Simulation summary

compound, space group, case, theory, remark, result
amorphous 2:1:1 indium-gallium-zinc oxide, -, "Zn atom (bonded to 3 O; 2.82 Å from the defect) at interstitial H (charge -1; as a hydroxyl; nearest metals In at 2.6 Å, In at 2.7 Å, Zn at 2.8 Å, Ga at 2.8 Å and Zn at 3.2 Å)", HSE06 on r²SCAN geometries, "such values missed their lab check; a learned potential made the glass; it may ionize in a larger cell; metals trap two of the electrons, and in HSE06 such forms are almost never as stable as charge +1", C_Q (e²qQ/h) of ⁶⁷Zn 48.5 MHz
Rh2As, Fm-3m, -, GGA-PBEsol, not checked against measurements, (ħω_p)² 39.3 eV²
amorphous 2:2:1 indium-gallium-zinc oxide, -, "O atom (bonded to 3 In and 1 Zn at 2.06 to 2.29 Å), melt-quench model no. 3, without defects", LAK on r²SCAN geometries, such values missed their lab check; a learned potential made the glass, C_Q (e²qQ/h) of ¹⁷O 1.95 MHz
atomic H adsorbed on Si-terminated C54-TiSi2(111) precovered with 4.4 CH3CH(CH3)O per nm², -, surface cell area 1.36 nm², RPBE//rev-vdW-DF2, the same calculation in rev-vdW-DF2 missed its lab check on clean surfaces; the surface itself rearranges; the layer has a lower arrangement that the search missed; the search may have missed a lower arrangement of the layer, ΔE_f (vs. H2(g)) -0.17 eV; change in adsorption energy relative to the clean surface (positive = weaker binding) -0.04 eV
gas-phase dissociative ionization e⁻ + SiMe2(NHSiMe3) → SiMe2⁺ + NHSiMe3 + 2 e⁻, -, -, B2GP-PLYP-D3(BJ)//ωB97X-D3(BJ), not checked against measurements, thermochemical threshold at 0 K 11.45 eV
F on O's site in amorphous InGaZnO4, -, "at an O site originally bonded to Ga at 1.84 Å, Zn at 1.96 Å, In at 2.19 Å, Fermi level at the conduction band minimum, against ½F2 and ½O2", HSE, a learned potential made the glass; not checked against measurements; one site in one model, formation energy in charge state +1 -0.99 eV; formation energy in charge state -1 1.56 eV
anatase TiO2, "I41/amd, No. 141", Pt_Ti defect, DD-RSH-CAM, "spin-orbit coupling matters here, and is left out; less sure for a partly filled d or f shell; a charge may not be stable", triple donor level (3+/2+) above E_v 1.38 eV; triple donor level (3+/2+) below E_c 3.28 eV; acceptor level (0/−) above E_v 3.84 eV; acceptor level (0/−) below E_c 0.82 eV; double acceptor level (−/2−) above E_v 3.84 eV; double acceptor level (−/2−) below E_c 0.82 eV
an adlayer of CN on Al-terminated Al3Ta(110), -, 1.4 nm² cell, rev-vdW-DF2, the surface itself rearranges; lies above a mixture of thinner and denser layers in rev-vdW-DF2, φ (coverage 2.9 nm⁻²) 4.51 eV